First-principles data

When a neutral Zn-site vacancy (site 2 of 2) in SrPd$_2$Zn intermetallic [#12] (36 atoms per supercell) is calculated with DFT-HSE06, the electronic DOS in a window of about ±0.4 eV centered on the Fermi energy is 0.278 states/eV per atom.

We ran DFT-PBEsol on the (001) surface of IrBiP [P21/c] (8.8 Å film) and found that its work function φ is 4.53 eV.

We ran SevenNet-0 (machine-learned potential) on barium magnesium oxide (Ba$_3$MgO) [#221] and found that its volume per atom is 36.0 Å3/atom.

When O-site As (2-fold site) in InVO$_4$-V (site fraction 1/16) is calculated with PBEsol+DMFT, the largest paramagnetic-state d-shell local moment at long times is 1.007 Bohr magnetons and the largest instantaneous d-shell moment m$_{inst}$ is 1.638 Bohr magnetons.

When neutral antisite Se on the Al sublattice in ordered In$_{0.5}$Al$_{0.5}$Se [#160] (28 atoms per supercell) is calculated with DFT-HSE06, the calculated ε(lowest unoccupied) − ε(highest occupied) is 0.000 eV.

We ran DFT-HSE06 on the (11$\bar{2}$0) surface of hafnium vanadium aluminum carbide (Hf$_3$VAl$_2$C$_2$) [#156] (6.3 Å thick layer) and found that its work function φ is 3.24 eV.

When a film with its surfaces parallel to the (10$\bar{1}$0) planes of zirconium nickel silicide (ZrNi$_2$Si) (approximately 10 Å thick, indexed in the ordered unit cell, with Pd on the outermost Ni sites) is calculated with DFT-r2SCAN, the work function φ is 3.70 eV.

When neutral antisite Te on the Sb sublattice (site 4 of 4) in ordered Sb$_2$Se$_{0.5}$Te$_{2.5}$ [#44] (30 atoms per supercell) is calculated with TASK (remark: doubtful: the cells may differ in a second way, such as a distortion that only some of them made, so their differences needn't come from the stated change), the electronic DOS in a window of about ±0.4 eV centered on the Fermi energy is 0.447 states/eV per atom.